Calculated properties

Formula; Functional; Remark; Result
Zr3O(10-11) [R-3c] grown on LaOS(110) [Cmce]; r²SCAN+rVV10; this method failed a lab check: work of separation; work of separation 3.03 J/m²
Ba4Sb2O(001) [I4/mmm] grown on Cu2ZnSnS4(100) [I-4]; r²SCAN+rVV10; -; "work of separation 1.05 J/m²; shortest distance across 2.52 Å; interface dipole -1.72 eV"
ZnSe(110) [F-43m] grown on KHoS2(10-14) [R-3m]; r²SCAN+rVV10; -; "work of separation 0.540 J/m²; shortest distance across 2.39 Å; interface dipole 1.28 eV"
Nb(110) [Im-3m] grown on Bi2MgO6(100) [P42/mnm]; r²SCAN+rVV10; this method failed a lab check: work of separation; work of separation 5.74 J/m²
InGaAs2(100) [P-4m2] [zincblende (110)] grown on CuInS2(101) [I-42d]; r²SCAN+rVV10; -; "work of separation 0.890 J/m²; shortest distance across 2.55 Å; interface dipole -0.628 eV"
BiOBr(001) [P4/nmm] grown on ZnS(110) [F-43m]; r²SCAN+rVV10; -; "work of separation 0.185 J/m²; shortest distance across 3.47 Å; interface dipole 0.0292 eV"
Os(10-10) [P63/mmc] grown on BaAl2Te4(100) [P4/nbm]; r²SCAN+rVV10; this method failed a lab check: work of separation; work of separation 1.94 J/m²
P3121 Te(10-10) on Fm-3m BaS(100); r²SCAN+rVV10; -; "work of separation 0.414 J/m²; shortest distance across 2.89 Å; interface dipole 1.12 eV"
Ba2ZnN2(001) [I4/mmm] grown on BaSnO3(100) [Pm-3m], lattice match 2; r²SCAN+rVV10; -; "work of separation 2.75 J/m²; shortest distance across 2.11 Å; interface dipole -2.75 eV"
NiB(010) [Cmcm] grown on Cu2CdGeTe4(001) [I-42m]; r²SCAN+rVV10; this method failed a lab check: work of separation; work of separation 0.995 J/m²
Na(110) [Im-3m] grown on TiB2(0001) [P6/mmm], lattice match 4; r²SCAN+rVV10; -; "work of separation 2.33 J/m²; shortest distance across 2.55 Å; contact potential -3.33 eV"
CuAlSe2(110) [I-42d] grown on ZnSe(110) [F-43m]; r²SCAN+rVV10; -; "work of separation 1.11 J/m²; shortest distance across 2.39 Å; interface dipole 0.222 eV"
TaRu(110) [P4/mmm] grown on LaCuO2(01-12) [R-3m]; r²SCAN+rVV10; this method failed a lab check: work of separation; work of separation 2.55 J/m²
Au(111) [Fm-3m] grown on NaHoS2(0001) [R-3m]; r²SCAN+rVV10; this method failed a lab check: work of separation; work of separation 0.495 J/m²
AgScSe2(0001) [P-3m1] grown on Ag3PSe4(010) [Pmn21]; r²SCAN+rVV10; -; "work of separation 0.781 J/m²; shortest distance across 2.56 Å; interface dipole -1.16 eV"
TaRu(101) [P4/mmm] grown on LiZn(100) [Fd-3m]; r²SCAN+rVV10; -; "work of separation 2.58 J/m²; shortest distance across 2.50 Å; contact potential 1.31 eV"
MgTi2O5(110) [Cmcm] grown on Al2O3(01-12) [R-3c]; r²SCAN+rVV10; -; "work of separation 1.70 J/m²; shortest distance across 1.84 Å; interface dipole -0.595 eV"
P21/c Ba2Bi2O5(100) on Pmc21 AlGaN2(110) [wurtzite (10-10)]; r²SCAN+rVV10; -; "work of separation 1.26 J/m²; shortest distance across 1.77 Å; interface dipole -1.26 eV"
YGa2(0001) [P6/mmm] grown on Cd(0001) [P63/mmc], lattice match 3; r²SCAN+rVV10; -; "work of separation 1.92 J/m²; shortest distance across 3.02 Å; contact potential -0.116 eV"
NaInSe2(11-20) [R-3m] grown on SnO2(100) [P42/mnm]; r²SCAN+rVV10; -; "work of separation 0.705 J/m²; shortest distance across 2.18 Å; interface dipole -1.45 eV"
OsAs2(010) [Pnnm] grown on InSe(0001) [R3m]; r²SCAN+rVV10; -; "work of separation 0.268 J/m²; shortest distance across 3.28 Å; interface dipole 0.0690 eV"
CsPbBr3(100) [Pm-3m] grown on MoTe2(0001) [P63/mmc]; r²SCAN+rVV10; -; "work of separation 0.292 J/m²; shortest distance across 3.64 Å; interface dipole 0.162 eV"
MnSb(10-10) [P63/mmc] grown on NbSb2(001) [C2/m]; r²SCAN+rVV10; -; "work of separation 1.54 J/m²; shortest distance across 2.76 Å; contact potential 0.930 eV"
KCl(100) [Fm-3m] grown on CaCrO4(110) [I41/amd]; r²SCAN+rVV10; -; "work of separation 0.279 J/m²; shortest distance across 2.57 Å; interface dipole -0.730 eV"